Computed values

ωB97M-V//ωB97X-D3(BJ) predicts that gaseous Co(iPr-amd) (name: (N,N'-diisopropylacetamidinato)cobalt) (remark: not checked against measurements) has a vertical ionisation energy (VIE) of 6.09 eV, an adiabatic ionization energy of 5.85 eV and a vertical EA of 0.25 eV.

PBE0-D3(BJ)//ωB97X-D3(BJ) gives gaseous GeMe3(vinyl) (name: trimethyl(vinyl)germane) (remark: not checked against measurements) a vertical ionisation energy (VIE) of 9.27 eV and an adiabatic ionization energy of 8.76 eV.

CCSD(T)//ωB97X-D3(BJ) predicts that gaseous AlMe2(NEtMe) (name: (ethylmethylamido)dimethylaluminium) has a vertical ionisation energy (VIE) of 8.19 eV.

r2SCAN-D4//ωB97X-D3(BJ) gives gaseous MoO(Me-amd)2 (name: bis(N,N'-dimethylacetamidinato)oxomolybdenum) (remark: not checked against measurements) a vertical ionisation energy (VIE) of 5.54 eV and an adiabatic ionization energy of 5.40 eV.

ωB97M-V//ωB97X-D3(BJ) predicts that gaseous As(OEt) (name: ethoxoarsenic) (remark: not checked against measurements) has a vertical ionisation energy (VIE) of 8.09 eV, an adiabatic ionization energy of 7.78 eV, a vertical EA of 0.76 eV, an electron affinity (adiabatic) of 0.89 eV and a VDE (anion) of 0.98 eV.

PBE0-D3(BJ)//ωB97X-D3(BJ) gives gaseous TiCl2(OEt) (name: dichloro(ethoxo)titanium) (remark: not checked against measurements) a vertical ionisation energy (VIE) of 8.33 eV, an adiabatic ionization energy of 8.03 eV, a vertical EA of 0.79 eV, an electron affinity (adiabatic) of 1.29 eV and a VDE (anion) of 1.75 eV.

B2GP-PLYP-D3(BJ)//ωB97X-D3(BJ) gives gaseous Si(CF3)F2 (name: difluoro(trifluoromethyl)silicon) (remark: not checked against measurements) a vertical ionisation energy (VIE) of 10.20 eV, an adiabatic ionization energy of 8.89 eV, a vertical EA of 1.82 eV and a VDE (anion) of 3.37 eV.

r2SCAN-D4//ωB97X-D3(BJ) predicts that gaseous PO2F (name: fluorodioxophosphorus) (remark: not checked against measurements) has a vertical ionisation energy (VIE) of 12.66 eV, an adiabatic ionization energy of 12.46 eV, a vertical EA of 0.70 eV, an electron affinity (adiabatic) of 2.04 eV and a VDE (anion) of 3.22 eV.